Calculated properties

Formula  System  Theory  Remark  Lower limit of log10 of the uptake rate on oxidised Cu over that on SiO2 (150 °C)  Lower limit of log10 of the uptake rate on oxidised Cu over that on SiO2 (250 °C)  Lower limit of log10 of the uptake rate on oxidised Cu over that on SiO2 (350 °C)  Upper limit of log10 of the uptake rate on oxidised Cu over that on SiO2 (150 °C)  Upper limit of log10 of the uptake rate on oxidised Cu over that on SiO2 (250 °C)  Upper limit of log10 of the uptake rate on oxidised Cu over that on SiO2 (350 °C)
Cu$_{2}$O(100) model of Cu native oxide with 5.6 bridging OH nm⁻² compared with amorphous SiO$_{2}$ with 4.1 OH nm⁻²  initial uptake of tricarbonyl(trimethylenemethane)ruthenium after the inhibitor aniline (100 Pa; a layer with a one-molecule gap in each cell wherever it stays), precursor pressure at the surface 10 Pa  transition-state theory on HSE06-D3(BJ)//r²SCAN+rVV10 (no better than guessing on published processes)  r2SCAN+rVV10 missed its lab check on sticking probabilities; first steps on ideal surfaces, not a film's selectivity; one patch of a glass that a learned potential made; the limits are for a further step that takes 1 s or no time; the reference surface relaxed to a lower form; the slab has a lower form; this approach missed its lab check on selectivity; uptake on oxidised Cu is rough  -19.2  -15.6  -13.1  -14.9  -9.8  -6.0